Simulation summary

1. Ge in Fd-3m, vacancy-type Frank partial dislocation, Burgers vector 1/3⟨111⟩, line along ⟨110⟩, fault plane (111), core structure: 5/7 ring, with every atom fourfold, dipole array with cores 17 Å apart: dielectric-dependent r2SCAN hybrid on r2SCAN geometries (remark: the same calculation in HSE06 missed its lab check; the cell has little or no gap, so it may not be converged; an electronic state is unsure) E_HOMO − E_VBM(bulk), with bulk Eg = 0.59 eV 0.05 eV, lowest unoccupied level relative to the bulk VBM (bulk band gap 0.59 eV) 0.15 eV